Simulation summary

Hf0.5Zr0.5O2:Sc,Mo (12.5 and 6.25 cat%, respectively) in the monoclinic P21/c phase, stress-free, one quasi-random Hf13Zr13Sc4Mo2O64 cell | DFT-PBEsol (remark: not checked against measurements) | energy relative to the polar Pca21 phase: -58.4 meV per formula unit
Na:ZrO2 in the antipolar Pbca phase, 6.25 cation% Na, with compensating V_O on 4.69% of O sites, stress-free, one quasi-random Zr30Na2O61 cell | r²SCAN+rVV10 (remark: not checked against measurements) | energy relative to the polar Pca21 phase: -25.1 meV per formula unit
Si-doped tetragonal Hf0.25Zr0.75O2 (P42/nmc) with 3.12% of the cation sites substituted, stress-free, one quasi-random Zr24Hf7SiO64 cell | HSE06 on r²SCAN+rVV10 geometries (remark: the same calculation in r2SCAN+rVV10 missed its lab check) | energy relative to the polar Pca21 phase: -4.2 meV per formula unit
P42/nmc Hf0.5Zr0.5O2 containing 6.25 cation% Al, 3.12 cation% Ti and compensating vacancies on 1.56% of O sites, stress-free, one quasi-random Zr15Hf14Al2TiO63 cell | DFT-PBEsol (remark: the same calculation in r2SCAN+rVV10 missed its lab check; the tetragonal cell is distorted, and is tetragonal only on average) | energy relative to the polar Pca21 phase: -8.5 meV per formula unit
monoclinic (P21/c) Hf0.5Zr0.5O2 with Ba on 6.25% of the cation sites and Nb on 12.5% of the cation sites, stress-free, one quasi-random Hf13Zr13Nb4Ba2O64 cell | DFT-r2SCAN (remark: not checked against measurements; the monoclinic phase is strongly distorted) | energy relative to the polar Pca21 phase: -65.2 meV per formula unit
tetragonal (P42/nmc) Hf0.5Zr0.5O2 co-doped with 3.12 at.% Si and 3.12 at.% Ce (cation basis), stress-free, one quasi-random Hf15Zr15SiCeO64 cell | DFT-r2SCAN (remark: the same calculation in r2SCAN+rVV10 missed its lab check; the tetragonal cell is distorted, and is tetragonal only on average) | energy relative to the polar Pca21 phase: -4.7 meV per formula unit
(La, H)-codoped Hf0.5Zr0.5O2 in the antipolar Pbca structure (6.25% cation and 3.12% anion substitution, respectively), stress-free, one quasi-random Hf15Zr15La2O62H2 cell | DFT (LDA) (remark: not checked against measurements) | energy relative to the polar Pca21 phase: -9.1 meV per formula unit
(Sc, Cl)-codoped ZrO2 in the antipolar Pbca structure (3.12% cation and 1.56% anion substitution, respectively), stress-free, one quasi-random Zr31ScO63Cl cell | r²SCAN+rVV10 (remark: not checked against measurements) | energy relative to the polar Pca21 phase: -14.8 meV per formula unit